Computed values

Within rev-vdW-DF2, Al(CH3O)(CH3)2 adsorbed on the ZrAl3(110) surface, D0₂₃ structure, Al-terminated (remark: some starts fell apart, so it may be short-lived) is found to have a C-O bond length within the adsorbate of 1.44 Å.
Al(acac)(CH3) adsorbed on Ru(10-11) (acac: acetylacetonate) was studied in rev-vdW-DF2, where its C-O bond length within the adsorbate equals 1.40 Å.